According to PBEsol, Pd4Cu5 in I4/mmm has a formation energy from the elements of -0.07 eV per atom.

According to r2SCAN, Al<sub>7</sub>P<sub>2</sub>As<sub>3</sub>Sb<sub>2</sub> in Cm, #8 has a formation energy from the elements of -0.52 eV per atom.

At the PBEsol level, Cu<sub>7</sub>Ni<sub>5</sub> in P3m1, #156 (under 4.5 GPa) shows an a-axis lattice constant of 2.465 Å, a c of 24.32 Å, a mass density of 9.579 g cm⁻³, an average distance from each atom to its closest neighbor of 2.451 Å, a shortest Ni–X distance (X in the first shell) of 2.422 Å and a maximum distance from Ni to its first-shell neighbors of 2.478 Å.

At the EAM (force field) level, Ni<sub>2</sub>PdCo<sub>3</sub> in P3m1, #156 shows an average volume per atom of 11.8 Å³/atom.

According to r2SCAN, TiWSi<sub>2</sub> in Pmn2<sub>1</sub>, #31 (ε<sub>biax</sub> = -2.4% in the (010) plane) has an a-axis lattice constant of 3.887 Å, a b of 6.175 Å, a c of 4.698 Å, a mass density of 8.479 g cm⁻³, an average distance from each atom to its closest neighbor of 2.456 Å and a shortest W–X distance (X in the first shell) of 2.454 Å.

According to SG4, TaCu in Pm-3m has an average volume per atom of 14.7 Å³/atom.

At the r2SCAN level, Al<sub>3</sub>Fe<sub>5</sub> in Cmmm, #65 (remark: doubtful: it relaxed to a cell whose proportions differ from the given one's by over 8%) shows a magnetic moment of 1.51 μB/atom.

At the PET-OMAD-S (machine-learned potential) level, SnInCu in P4mm, #99 shows a lowest optical phonon frequency at Γ (imaginary shown as negative) of 12.41 cm⁻¹.

At the HSE06 level, ordered In<sub>0.2</sub>Al<sub>0.8</sub>P<sub>0.8</sub>As<sub>0.2</sub> in Imm2, #44 shows a calculated smallest direct gap of 1.976 eV.

At the PBEsol level, ordered Sc<sub>2</sub>In<sub>0.5</sub>Ga<sub>0.5</sub>C in R-3m, #166 shows a calculated band gap of 0.00 eV.

At the PBEsol level, rocksaline WMgN<sub>2</sub> (ε<sub>biax</sub> = +1% in the (0001) plane) (remark: doubtful: two programs disagree under PBEsol) shows a CBM effective mass of 0.45 m0.

According to vdW-DF, calcium diselenite in C2/c, #15 (remark: doubtful) has a CBM effective mass of 1.73 m0.

According to LDA, ordered Ti<sub>2</sub>Al<sub>0.5</sub>Ga<sub>0.5</sub> in Cmmm, #65 (lattice fixed to that of V<sub>4</sub>AlGa) has an electronic DOS in a window of about ±0.2 eV centered on the Fermi energy of 1.021 states/eV per atom.

According to r2SCAN+D3(BJ), orthorhombic barium indate (+2% [010] uniaxial strain) has a CBM effective mass of 0.27 m0.

At the N12-SX level, ZnPb<sub>2</sub>S<sub>2</sub>Se in Cmc2<sub>1</sub>, #36 shows a calculated smallest direct gap of 2.303 eV.

According to HSE06, bismuth trifluoride in P6<sub>3</sub>/mmc, #194 (under 10 GPa) has a calculated smallest direct gap of 7.065 eV and a median optical excitation energy of 9.978 eV.